First-principles data

GGA-PBEsol run on Mg2Zn3S4Se (R3m, #160) finished: lowest q = 0 optical phonon frequency ν_opt (minus sign if imaginary) = 33.45 1/cm
MACE-MPA-0 (machine-learned potential) run on MgNiTh2N4 (Pmm2) (remark: doubtful: it relaxed to a cell whose proportions differ from the given one's by over 8%) finished: lowest q = 0 optical phonon frequency ν_opt (minus sign if imaginary) = -110.8 1/cm
HSE run on Sr2ScNbO6 (R-3) finished: lowest q = 0 optical phonon frequency ν_opt (minus sign if imaginary) = -25.68 1/cm
GAM run on In2GaAl2Sb5 (R3m), at 1 GPa finished: lowest q = 0 optical phonon frequency ν_opt (minus sign if imaginary) = 25.76 1/cm
HSE run on V3Rh2Pt (P4/mmm, #123) finished: lowest q = 0 optical phonon frequency ν_opt (minus sign if imaginary) = 75.51 1/cm
PET-OMAD-S (machine-learned potential) run on Nb2GaSb3 (P-4m2) finished: lowest q = 0 optical phonon frequency ν_opt (minus sign if imaginary) = 94.77 1/cm
GGA-PBEsol run on Ti6Al2N (Fm-3m) finished: lowest q = 0 optical phonon frequency ν_opt (minus sign if imaginary) = 151.2 1/cm
rigid-ion Morse (force field) run on magnesium orthogermanate (Mg2GeO4) (Fd-3m, #227), +3% uniaxial deformation along [001] finished: lowest q = 0 optical phonon frequency ν_opt (minus sign if imaginary) = 188.9 1/cm
HSE run on ZnSnBi2 (I-42d) finished: lowest q = 0 optical phonon frequency ν_opt (minus sign if imaginary) = 31.20 1/cm
HSE run on Li2HfZn3 (P4/mmm, #123) finished: lowest q = 0 optical phonon frequency ν_opt (minus sign if imaginary) = 83.96 1/cm
GGA-PBEsol run on KHBr2 (C2/c, #15), lattice fixed to that of KHI2 finished: lowest q = 0 optical phonon frequency ν_opt (minus sign if imaginary) = -37.36 1/cm, average high-frequency dielectric constant = 2.345, directionally averaged long-wavelength refractive index = 1.532
GGA-PBEsol run on NaAg2GaCl6 (R3, #146) finished: lowest q = 0 optical phonon frequency ν_opt (minus sign if imaginary) = 36.06 1/cm, average high-frequency dielectric constant = 3.897, directionally averaged long-wavelength refractive index = 1.974
PET-MAD-S 1.6 (machine-learned potential) run on Li2Zn3Al (R-3m, #166) finished: lowest q = 0 optical phonon frequency ν_opt (minus sign if imaginary) = 74.78 1/cm
GGA-PBEsol run on La3NiAg2 (P4/mmm, #123), lattice fixed to that of Y3NiAg2 finished: lowest q = 0 optical phonon frequency ν_opt (minus sign if imaginary) = 42.44 1/cm
GGA-PBEsol run on GaAl5N6 (P3m1), -2% uniaxial strain along [0001] finished: lowest q = 0 optical phonon frequency ν_opt (minus sign if imaginary) = 97.01 1/cm, direction-averaged lattice contribution to the thermal conductivity at room temperature = 134.4 W/(m·K), lattice contribution to the thermal conductivity normal to the c axis at room temperature = 172.0 W/(m·K), κ_l,avg (300 K, no isotope scattering) = 138.7 W/(m·K)
HSE run on SrMgCuZn (R3m, #160) finished: lowest q = 0 optical phonon frequency ν_opt (minus sign if imaginary) = 73.07 1/cm
GGA-PBEsol run on CuGaSSe (I2_12_12_1, #24) finished: lowest q = 0 optical phonon frequency ν_opt (minus sign if imaginary) = 65.81 1/cm, direction-averaged lattice contribution to the thermal conductivity at room temperature = 8.609 W/(m·K), κ_l,avg (300 K, no isotope scattering) = 8.710 W/(m·K)
r²SCAN run on TaPtAl (Imma, #74) finished: lowest q = 0 optical phonon frequency ν_opt (minus sign if imaginary) = 60.15 1/cm
DFT-LDA run on CaCuO2 (P4/mmm, #123), +0.75% uniaxial deformation along [110] finished: lowest q = 0 optical phonon frequency ν_opt (minus sign if imaginary) = 151.2 1/cm
HSE run on WC-type TaC (P-6m2) finished: lowest q = 0 optical phonon frequency ν_opt (minus sign if imaginary) = 504.6 1/cm
DFT-LDA run on Pb3SnO6 (R-3, #148), at p = 3 GPa finished: lowest q = 0 optical phonon frequency ν_opt (minus sign if imaginary) = 67.66 1/cm
MACE-MPA-0+D3(BJ) (machine-learned potential) run on Ba2HfZrO6 (Fm-3m, #225) finished: lowest q = 0 optical phonon frequency ν_opt (minus sign if imaginary) = 18.59 1/cm
GGA-PBEsol run on VNb3 (Fm-3m) finished: lowest q = 0 optical phonon frequency ν_opt (minus sign if imaginary) = 179.9 1/cm, electron-phonon coupling constant λ = 1.420, mean free path of electrons at room temperature = 2.064 nm
r²SCAN run on In3Al2P3As2 (Imm2) finished: lowest q = 0 optical phonon frequency ν_opt (minus sign if imaginary) = 48.92 1/cm
Stillinger-Weber (force field) run on Hg2SSe (I-42d) finished: lowest q = 0 optical phonon frequency ν_opt (minus sign if imaginary) = 67.39 1/cm
HSE run on CsRbSn2O3 (R-3m, #166), (10-10)-plane biaxial strain: -0.8% finished: lowest q = 0 optical phonon frequency ν_opt (minus sign if imaginary) = 46.04 1/cm
GGA-PBEsol run on PdAuZn (Cm), -2.25% biaxial strain in the (001) plane finished: lowest q = 0 optical phonon frequency ν_opt (minus sign if imaginary) = 81.97 1/cm
GGA-PBEsol run on MgBi4O8 (P-1, #2), (001)-plane biaxial strain: -1% finished: lowest q = 0 optical phonon frequency ν_opt (minus sign if imaginary) = 52.83 1/cm
GGA-PBEsol run on ScRbO2 (P63/mmc) finished: lowest q = 0 optical phonon frequency ν_opt (minus sign if imaginary) = -107.6 1/cm
GGA-PBEsol run on Na2BeGeSe3S (P1, #1), (001)-plane biaxial strain: -1.5% finished: lowest q = 0 optical phonon frequency ν_opt (minus sign if imaginary) = 61.38 1/cm, average high-frequency dielectric constant = 5.854, directionally averaged long-wavelength refractive index = 2.420
HSE run on WMoPtAl (F-43m, #216), lattice fixed to that of WMoNiAl finished: lowest q = 0 optical phonon frequency ν_opt (minus sign if imaginary) = 156.9 1/cm
MACE-MPA-0+D3(BJ) (machine-learned potential) run on In3Ga5Se5S3 (P3m1, #156) finished: lowest q = 0 optical phonon frequency ν_opt (minus sign if imaginary) = 15.42 1/cm